Calculated properties

formula & space group & system & theory & result \\
\hline
CsCl-type HfPd & - & (100) surface, outermost layer Hf, subsurface Pd and, on the other side, outermost layer Pd, subsurface Hf & r2SCAN & mean surface energy γ 2.00 J m⁻²; directionally averaged mean tensile surface stress f 0.9 N/m \\
Cr$_5$S$_8$ & C2/m, #12 & (20$\bar{1}$) surface, outermost layer 3 S, subsurface S and, on the other side, outermost layer Cr, subsurface 3 S & r2SCAN & mean surface energy γ 0.70 J m⁻²; directionally averaged mean tensile surface stress f 0.5 N/m \\
YCo$_4$B & P6/mmm, #191 & (0001) surface, outermost layer YCo$_2$, subsurface 3 Co and, on the other side, outermost layer 3 Co, subsurface YB$_2$ & r2SCAN & mean surface energy γ 2.16 J m⁻²; directionally averaged mean tensile surface stress f 0.6 N/m \\
Cu$_2$GaSe$_2$S & Cc, #9 & (110) surface, outermost layer Cu, subsurface S and, on the other side, outermost layer Se, subsurface Cu & r2SCAN & mean surface energy γ 0.50 J m⁻²; directionally averaged mean tensile surface stress f 0.0 N/m \\
Cu2HgSnTeS3 & Cm & (110) surface, ending in half a plane of Te over Cu and, on the other side, ending in half a plane of Te over Hg & r2SCAN & mean surface energy γ 0.44 J m⁻²; directionally averaged mean tensile surface stress f 0.7 N/m \\
SrBiO3 & P21/c & (001) surface, ending in 2 O over 2 Bi and, on the other side, ending in O over 2 Sr & r2SCAN & mean surface energy γ 0.86 J m⁻²; bulk CBM minus lowest unoccupied surface-state energy 0.44 eV; directionally averaged mean tensile surface stress f 0.6 N/m \\
ordered CdTe$_{0.25}$Se$_{0.25}$S$_{0.5}$ & I$\bar{4}$2m, #121 & (110) surface, outermost layer Cd$_2$TeSe, subsurface Cd and, on the other side, outermost layer Cd, subsurface 2 S & r2SCAN+rVV10 & mean surface energy γ 0.46 J m⁻²; occupied surface-state energy relative to the VBM 0.12 eV; directionally averaged mean tensile surface stress f 0.2 N/m \\
La3Mg2Au3Sn & Amm2 & (010) surface, ending in half a plane of Mg over Au and, on the other side, ending in half a plane of Mg over LaAuSn & r2SCAN & mean surface energy γ 1.04 J m⁻²; directionally averaged mean tensile surface stress f 1.1 N/m \\
TaNbC & C2/m, #12 & (001) surface, outermost layer C, subsurface Ta and, on the other side, outermost layer Nb, subsurface Nb & r2SCAN & mean surface energy γ 3.67 J m⁻²; directionally averaged mean tensile surface stress f 2.6 N/m \\
BaSrCa2S4 & Imma & (001) surface, ending in S over SrCa and, on the other side, ending in BaCaS2 over S & r2SCAN+rVV10 & mean surface energy γ 0.54 J m⁻²; directionally averaged mean tensile surface stress f 1.0 N/m \\
CdInSbS & R3m, #160 & (10$\bar{1}$1) surface, outermost layer Cd, subsurface Sb and, on the other side, outermost layer S, subsurface In & r2SCAN+rVV10 & mean surface energy γ 0.62 J m⁻²; directionally averaged mean tensile surface stress f -0.4 N/m \\
ErB2C2 & #127 & (001) facet, outermost layer Er, subsurface B2C2 and, on the other side, outermost layer B2C2, subsurface Er & r2SCAN & mean surface energy γ 1.86 J m⁻²; directionally averaged mean tensile surface stress f 1.6 N/m \\
BaTiSeS$_2$ & C222$_1$, #20 & (021) surface, outermost layer S, subsurface BaSe and, on the other side, outermost layer S, subsurface Ti & r2SCAN & mean surface energy γ 0.39 J m⁻²; directionally averaged mean tensile surface stress f 0.7 N/m \\
ordered AgGaSe$_{1.5}$S$_{0.5}$ & C2, #5 & (001) surface, outermost layer Se, subsurface Ga and, on the other side, outermost layer Ag, subsurface Se & r2SCAN & mean surface energy γ 0.39 J m⁻²; directionally averaged mean tensile surface stress f 0.1 N/m \\
Ca3Au2Bi2 & Cmmm & (010) surface, ending in half a plane of Bi over Ca & r2SCAN+rVV10 & mean surface energy γ 0.83 J m⁻²; directionally averaged mean tensile surface stress f 0.2 N/m \\
Cu$_2$CoSn$_3$S$_8$ & R$\bar{3}$m, #166 & (01$\bar{1}$2) surface, outermost layer a half-occupied layer of Cu, subsurface S and, on the other side, outermost layer a half-occupied layer of Cu, subsurface CoSnS$_4$ & r2SCAN & mean surface energy γ 0.50 J m⁻²; directionally averaged mean tensile surface stress f 1.2 N/m \\
HfTi$_5$C$_5$ & C2/m, #12 & (001) surface, outermost layer Ti, subsurface TiC and, on the other side, outermost layer TiC, subsurface C & r2SCAN & mean surface energy γ 2.60 J m⁻²; directionally averaged mean tensile surface stress f 0.5 N/m \\
Sc3ZrAl8 & R3m & (0001) surface, ending in Sc over Al, Sc, 3 Al and Zr and, on the other side, ending in 3 Al over Sc, Al and Zr & r2SCAN & mean surface energy γ 1.47 J m⁻²; directionally averaged mean tensile surface stress f 1.7 N/m \\
Sr$_2$SnMoO$_6$ & P2$_1$/c, #14 & (011) surface, outermost layer O, subsurface SrO$_2$, SrO$_2$, O and 2 Mo and, on the other side, outermost layer 2 Sn, subsurface O & r2SCAN & mean surface energy γ 0.42 J m⁻²; directionally averaged mean tensile surface stress f 0.7 N/m \\
ZnBe$_2$Te$_3$ & Cc, #9 & (33$\bar{1}$) surface, outermost layer ZnBe$_2$Te$_3$, subsurface ZnBe$_2$Te$_3$ & r2SCAN & mean surface energy γ 0.39 J m⁻²; bulk CBM minus lowest unoccupied surface-state energy 0.28 eV; directionally averaged mean tensile surface stress f 0.3 N/m \\
Pr$_3$TiSb$_5$ & P6$_3$/mcm, #193 & (0001) surface, outermost layer TiSb$_2$, subsurface Pr$_3$Sb$_3$ and, on the other side, outermost layer Pr$_3$Sb$_3$, subsurface TiSb$_2$ & r2SCAN+rVV10 & mean surface energy γ 1.06 J m⁻²; directionally averaged mean tensile surface stress f 0.3 N/m \\
MgIr4ZnGa2 & P4/mmm & (101) surface, ending in MgZn over 2 Ir and, on the other side, ending in 2 Ir over 2 Ga & r2SCAN & mean surface energy γ 2.46 J m⁻²; directionally averaged mean tensile surface stress f 2.8 N/m \\
Mn$_2$RuSn & I$\bar{4}$m2, #119 & (101) surface, outermost layer Mn, subsurface Ru and, on the other side, outermost layer Mn, subsurface Sn & r2SCAN & mean surface energy γ 1.63 J m⁻²; directionally averaged mean tensile surface stress f -0.4 N/m \\
Na3Sr3GaP4 & P63mc & (10-11) surface, ending in Na over Na and Sr and, on the other side, ending in P over Na2Sr3P, P and P & r2SCAN+rVV10 & mean surface energy γ 0.86 J m⁻²; directionally averaged mean tensile surface stress f 0.3 N/m \\